Computed values

At the r2SCAN meta-GGA level, orthorhombic AlIr₂Sc₂ [Immm, #71] shows a volume of 17.7 Å³ per atom.